DFT results

HSE06 hybrid DFT run on tetragonal CdHg3S4 (I-42m) finished: unit-cell parameter a = 5.921 Å, c-axis length = 11.85 Å, mass density = 6.734 g/cm³, nearest-neighbor distance averaged over all atoms = 2.559 Å
MACE-MPA-0 (machine-learned potential) run on Mn3FePt2 (P4/mmm) finished: formation enthalpy = -0.22 eV/atom
r2SCAN meta-GGA run on pseudocubic Si3P4 (P-43m) finished: calculated lowest direct bandgap = 0.735 eV
r2SCAN meta-GGA run on AgTlMnTe2 (F222) finished: harmonic average of the effective mass of holes over crystal directions = 0.495 m_0, maximum local spin moment = 4.276 μ_B
r2SCAN meta-GGA run on monoclinic Y2C3N6 (C2/m) finished: volume = 12.7 Å³/atom
WC run on orthorhombic NbAg2 (Immm), lattice parameters set to NbPt2 values finished: near-Fermi-level density of states (DOS, window half-width ≈ 0.2 eV) = 0.683 states/eV per atom, avg. Fermi velocity v_F = 3.806 10⁵ m/s
PBEsol+DMFT run on hexagonal FePdNi (P-6m2) finished: calculated energy band gap = 0.00 eV
HSE06 hybrid DFT run on Cu4Cd2HfSnS8 (Amm2) finished: largest Hf–ligand distance in the first coordination shell = 2.397 Å